We ran r2SCAN on Na4Li5(BO3)3 (space group C2/c) (remark: without LO-TO splitting) and found that its ω_max(Γ) is 1346 1/cm.
We ran PBEsol on Co8Al (space group I4/mmm) and found that its electron-phonon coupling strength in the minority spin channel is 0.63 and its electron–phonon transport coupling constant λtr for minority-spin carriers is 0.70.
When ordered Mg2Ge0.5Si0.5 (space group R-3m) (T = 300 K) is calculated with r2SCAN, the frequency below which phonons contribute 50% of κL in 100 nm grains is 111 1/cm and the frequency below which phonons contribute 90% of κL in 100 nm grains is 231 1/cm.
When Fe2O(PO4) (space group C2/c) is calculated with r2SCAN+U (remark: without LO-TO splitting), the ω_max(Γ) is 1081 1/cm.
We ran r2SCAN on LiTlO2 (space group I41/amd) and found that its calculated energy gap is 0.6 eV.
We ran r2SCAN on γ-CuBr (space group F-43m) and found that its static εr is 7. Experiment gives it a static permittivity of 7.9 (295 K).
We ran r2SCAN+SOC on BaAu2SnS4 (space group I222) (remark: The undoped crystal's own electrons and holes change the coefficient by 10 μV/K or more up to 10¹⁸ per cm³ at 900 K, and the second set's often at heavier doping and lower temperature too. Those values hang on the gap, and on giving electrons and holes the same relaxation time. r2SCAN usually makes a gap too narrow. HSE06 gives these bands a gap of 1.46 eV) and found that its a-axis electrical conductivity per relaxation time σ/τ of the undoped material at 600 K is 0.00019 ×10¹⁸ per Ω m s, its a-axis electrical conductivity per relaxation time σ/τ of the undoped material at 900 K is 0.0082 ×10¹⁸ per Ω m s, its intrinsic b-axis conductivity normalised by the relaxation time τ at 600 K is 0.00025 ×10¹⁸ per Ω m s, its intrinsic b-axis conductivity normalised by the relaxation time τ at 900 K is 0.011 ×10¹⁸ per Ω m s, its relaxation-time-normalized electrical conductivity of the undoped crystal parallel to the c axis at 600 K is 0.00020 ×10¹⁸ per Ω m s and its relaxation-time-normalized electrical conductivity of the undoped crystal parallel to the c axis at 900 K is 0.0086 ×10¹⁸ per Ω m s.
We ran HSE06 on CuCo(PO4)2 (space group P21/m) and found that its electronic dielectric constant is 4.53, its refractive index is 2.13, its refractive index anisotropy (Δn) is 0.671, its electronic zero-frequency reflectivity R(0) is 0.130 and its high-frequency polarizability α∞ is 18.4 Å³ per formula unit.
We ran HSE06+SOC on Ge7Si25 (space group P1) and found that its undoped thermopower at 600 K with ∇T along the direction of best electrical conduction is 158 uV/K, its undoped thermopower at 900 K with ∇T along the direction of best electrical conduction is 80 uV/K, its intrinsic Seebeck coefficient along the second most conductive axis at 600 K is -59 uV/K, its intrinsic Seebeck coefficient along the second most conductive axis at 900 K is 12 uV/K, its Seebeck coefficient S of the undoped material at 600 K along the principal axis of lowest conductivity is -190 uV/K and its Seebeck coefficient S of the undoped material at 900 K along the principal axis of lowest conductivity is -98 uV/K.
When ZnTiN2 (space group I-42d) is calculated with r2SCAN, the shortest Ti–N distance is 1.92 Å and the shortest Zn–N distance is 2.04 Å.
When n-type carriers in 1:2 ordered perovskite barium calcium tantalate is calculated with HSE06+SOC, the thermopower at 600 K for a doping level of 1e+18 cm⁻³ is -623 uV/K, the thermopower at 600 K for a doping level of 1e+19 cm⁻³ is -428 uV/K, the thermopower at 600 K for a doping level of 1e+20 cm⁻³ is -253 uV/K and the thermopower at 600 K for a doping level of 1e+21 cm⁻³ is -124 uV/K.
We ran r2SCAN on Zn3Al2Se6 (space group R3) (T = 300 K) and found that its median heat-carrier MFP is 140 nm, its v_median of heat-carrying phonons is 2.2 km/s and its median lifetime of the phonons responsible for heat conduction is 58 ps.
When Lu5Y3O12 (space group I212121) is calculated with r2SCAN, the average Lu vibrational frequency ωav is 142 1/cm, the average Y vibrational frequency ωav is 200 1/cm and the average O vibrational frequency ωav is 417 1/cm.
We ran r2SCAN on MgGaAlO4 (space group P4122) and found that its largest linear electro-optic coefficient is 0.03 pm/V, its maximum n³r is 0.16 pm/V and its largest n³r divided by the dielectric constant along the field is 0.02 pm/V.
When Ba2SiN2 (space group Cmce) is calculated with r2SCAN, the root mean square displacement (RMSD) of Ba along the crystallographic a axis at 298 K is 0.110 Å, the square root of the b-axis mean-square displacement of Ba at 298 K is 0.101 Å, the Ba c-axis RMS displacement at 298 K is 0.106 Å, the root mean square displacement (RMSD) of Si along the crystallographic a axis at 298 K is 0.120 Å, the square root of the b-axis mean-square displacement of Si at 298 K is 0.091 Å and the Si c-axis RMS displacement at 298 K is 0.101 Å.
When PdTi2S6 (space group P-1) (T = 300 K) is calculated with r2SCAN+rVV10, the frequency below which phonons contribute 50% of κL in 100 nm grains is 89 1/cm and the frequency below which phonons contribute 90% of κL in 100 nm grains is 218 1/cm.
We ran r2SCAN on AgCd2GaSe4 (space group I-42m) and found that its ordinary index of refraction no (E ⊥ c) is 2.662 and its refractive index for light polarized along the c axis is 2.645.
We ran r2SCAN+U on Mg2FeO4 (space group Cmmm) (at 600 K) and found that its cubic anharmonic force as a percentage of the harmonic force at classical thermal displacements is 19, its percentage contribution of four-phonon processes to the scattering of heat-carrying phonons is 9 and its off-diagonal contribution to lattice thermal conductivity in percent is 5.
When YBO3 (space group Cmcm) is calculated with r2SCAN, the main Raman peak position is 264 1/cm, the strongest Raman peak area as % of total spectral area is 13, the absolute Raman scattering efficiency of the strongest line is 15 ×10⁻⁹ per cm per sr, the spectrally integrated Raman efficiency (all bands) is 120 ×10⁻⁹ per cm per sr and the directionally averaged high-frequency permittivity is 3.34.
We ran r2SCAN on LaMg2Pd (space group Cmcm) and found that its median phonon energy weighted by contribution to the resistivity at 77 K is 9.0 meV.
When n-type carriers in rutile titanium dioxide (space group P42/mnm) is calculated with r2SCAN+SOC, the peak thermoelectric power factor per relaxation time at 300 K is 58 ×10¹⁰ W/(m K² s), the peak thermoelectric power factor per relaxation time at 600 K is 120 ×10¹⁰ W/(m K² s) and the peak thermoelectric power factor per relaxation time at 900 K is 150 ×10¹⁰ W/(m K² s).
When bromine monochloride (BrCl) (space group Cmcm) is calculated with r2SCAN+SOC, the ni(900 K) is 4e+15 cm^-3.
We ran r2SCAN+rVV10 on ordered Mg0.5Zn0.5Se (space group R3m) and found that its percent change in lattice parameter a per 1% change in volume is 0.34 and its Δc/c (%) per 1% ΔV/V is 0.32.
We ran r2SCAN on SrGa2P2 (space group P63/mmc) (remark: without LO-TO splitting) and found that its ω_max(Γ) is 320 1/cm.